With r2SCAN+rVV10, we obtain for Cu2RuO5 (P4mm) an elastic modulus c11 of 184 GPa, an elastic modulus c12 of 54.2 GPa, an elastic modulus c13 of 4.3 GPa, an elastic modulus c33 of 17.7 GPa, an elastic modulus c44 of 0.4 GPa and an elastic modulus c66 of 41.2 GPa.

Calculations on Y2AuC (P63/mmc, No. 194) with r2SCAN yield an E_form of -0.63 eV per atom.

Calculations on C28H22Cd3O20P4 (P-1) with r2SCAN+rVV10 shifted to the HSE06 gap yield an index of refraction at 22° to the b-axis for a wavelength of 589 nm of 1.63, a refractive index at 589 nm nearly parallel to a* of 1.83 and a refractive index at 24° from [001] at a wavelength of 589 nm of 1.97.

With r2SCAN, we obtain for Ba12MgZn5 (Immm, No. 71) a mean atomic volume of 45.5 Å³ per atom.

Calculations on AcGa(PO4)2 (P-3, No. 147) with r2SCAN yield a valence-band hole effective mass within the ab plane of 2.2 m₀ and a hole effective mass along c of 1.9 m₀.

Calculations on ZnCoF6 (P-31c, No. 163) with r2SCAN+U yield a mean atomic volume of 11.0 Å³ per atom.

With r2SCAN+U, we obtain for MgV4O8 (C2, No. 5) a mean atomic volume of 11.2 Å³ per atom.

Calculations on Sr4GaAl3 (Pmm2, No. 25) with r2SCAN yield an elastic modulus c44 of 20.2 GPa, an elastic modulus c55 of 13.0 GPa and an elastic modulus c66 of 25.9 GPa.

With r2SCAN, we obtain for Ti2Ta3Si4 (P21/c, No. 14) a mean atoms-in-molecules (AIM) charge on Ti of 1.33 e, a mean atoms-in-molecules (AIM) charge on Ta of 0.78 e and a mean atoms-in-molecules (AIM) charge on Si of -1.25 e.

With r2SCAN+rVV10, we obtain for C34H22N2S6 (P-1, No. 2) an E_form of 0.01 eV per atom.

With r2SCAN, we obtain for SrSc4Pt5 (P4/mmm) a density of states at the Fermi level of 0.48 per eV per atom.

Calculations on C7H13NO2 (P-1, No. 2) with HSE06 yield a theoretical smallest direct gap of 6.66 eV and a bandgap calculated with spin–orbit coupling (SOC) of 6.66 eV.

Calculations on UReB4 (Cmmm, No. 65) with r2SCAN yield a B0 of 254 GPa.

With r2SCAN, we obtain for Sc6ZrAl (Cmmm, No. 65) an elastic modulus c44 of 26.5 GPa, an elastic modulus c55 of 61.5 GPa and an elastic modulus c66 of 35.9 GPa.

With r2SCAN, we obtain for Zr2Rh3Si (R-3m, No. 166) an unscreened intraband plasma energy of 4.51 eV, a minimum Drude plasma frequency over polarization directions of 3.63 eV, a lowest plasmon excitation energy of 19.22 eV, a quasi-static Q_LSPR (−ε1/ε2) at 633 nm of 0.06, a solar absorptance at zero transmittance of 38 % and a visible light transmittance of a 10 nm film of 18 %.

With r2SCAN+rVV10, we obtain for Ag2AsPSe4 (P1, No. 1) a valence-band separation Ev1 − Ev2 of 0.11 eV.

Calculations on Pd8PtAl2 (C2/m, No. 12) with r2SCAN yield an unscreened intraband plasma energy of 4.04 eV, a minimum Drude plasma frequency over polarization directions of 3.46 eV, a quasi-static Q_LSPR (−ε1/ε2) at 633 nm of 0.55, a solar absorptance at zero transmittance of 32 %, a visible light transmittance of a 10 nm film of 25 % and a spectral width of the indefinite-permittivity range of 0.00 eV.

With r2SCAN+U, we obtain for Y5Co2O12 (P1, No. 1) an effective mass mn* for electrons 8° away from [111] of 19 m₀.

With r2SCAN, we obtain for NbPd9Au2 (P4/mmm, No. 123) a nearest-neighbour Nb–Pd distance of 2.73 Å, a first-neighbor distance r(Pd–Pd) of 2.73 Å and a nearest-neighbour Pd–Au distance of 2.80 Å.

With r2SCAN+SOC, we obtain for C12H7Cl4NO2S (P-1, No. 2) an energy separation of the spin-split valence bands of 0.00 meV, a spin-splitting coefficient αVB of 0.00 eV Å, a SOC-induced conduction-band spin splitting of 0.00 meV and a spin-splitting coefficient αCB of 0.00 eV Å.

Calculations on Zr3Zn3Al2 (Cmcm, No. 63) with r2SCAN yield an Im ε_inter at ħω = 0.5 eV of 79, an Im ε_inter at ħω = 0.75 eV of 43, an Im ε_inter at ħω = 1 eV of 36, an Im ε_inter at ħω = 1.25 eV of 33, an Im ε_inter at ħω = 1.5 eV of 25 and an Im ε_inter at ħω = 2 eV of 15.

Calculations on YBrCl2 (C2/m, No. 12) with r2SCAN+rVV10 shifted to the HSE06 gap yield a refractive index at 17° from [001] at a wavelength of 589 nm of 1.78, an index of refraction at 589 nm along a principal axis tilted 36° from a of 1.82 and a real part of the refractive index for E ∥ b at 589 nm of 1.83.

With r2SCAN+rVV10, we obtain for Cs2Yb2AsP (P4mm, No. 99) a mean atoms-in-molecules (AIM) charge on Cs of 0.64 e, a mean atoms-in-molecules (AIM) charge on Yb of 1.32 e, a mean atoms-in-molecules (AIM) charge on As of -1.94 e and a mean atoms-in-molecules (AIM) charge on P of -1.98 e.

With r2SCAN, we obtain for SrZn2In2 (I4/mmm, No. 139) a mean atoms-in-molecules (AIM) charge on Sr of 1.38 e, a mean atoms-in-molecules (AIM) charge on Zn of -0.44 e and a mean atoms-in-molecules (AIM) charge on In of -0.25 e.

Calculations on Mn6NiRh (P4/mmm, No. 123) with r2SCAN yield an E_form of -0.22 eV per atom.

Calculations on Ti2Mo2Rh (I4/mmm) with r2SCAN yield an elastic modulus c11 of 370 GPa, an elastic modulus c12 of 147 GPa, an elastic modulus c13 of 128 GPa, an elastic modulus c33 of 371 GPa, an elastic modulus c44 of 88.7 GPa and an elastic modulus c66 of 84.8 GPa.

With r2SCAN, we obtain for Ir2CuSn (Fm-3m, No. 225) an E_form of -0.03 eV per atom.

With r2SCAN, we obtain for Ca8Pt2Ga (C2/m, No. 12) an Im ε_inter at ħω = 3 eV of 4.3 and an Im ε_inter at ħω = 5 eV of 4.5.

Calculations on Ca2ZnSnF8 (P2/m) with r2SCAN yield an elastic modulus c11 of 100 GPa, an elastic modulus c12 of 72.4 GPa, an elastic modulus c13 of 55.4 GPa, an elastic modulus c22 of 134 GPa, an elastic modulus c23 of 55.8 GPa and an elastic modulus c33 of 155 GPa.

With r2SCAN, we obtain for CrB-type YbSi (Cmcm) an Yb 5d orbital occupancy per atom of 1.8, an occupied Yb 5d band centre relative to EF of -3.09 eV, an Yb 4f orbital occupancy per atom of 13.7, an occupied Yb 4f band centre relative to EF of -0.31 eV, a Si 3p orbital occupancy per atom of 2.8 and an occupied Si 3p band centre relative to EF of -2.92 eV.

With r2SCAN shifted to the HSE06 gap, we obtain for SrYAgSe2S (Cmcm) a zero-frequency electronic refractive index of 2.52, an ε∞ of 6.35, a refractive index at 589 nm of 2.70, a birefringence in the long-wavelength limit of 0.043, a birefringence value (Δn) at λ = 589 nm of 0.063 and an energy at which direct absorption first reaches 1 per micrometre of 2.74 eV.

Calculations on Sc6InBi (P4/mmm, No. 123) with r2SCAN yield a partial DOS of Sc 3d states at EF per eV and Sc atom of 0.75, a partial DOS of In 5s states at EF per eV and In atom of 0.006, a partial DOS of In 5p states at EF per eV and In atom of 0.24, a partial DOS of Bi 6s states at EF per eV and Bi atom of 0.006 and a partial DOS of Bi 6p states at EF per eV and Bi atom of 0.11.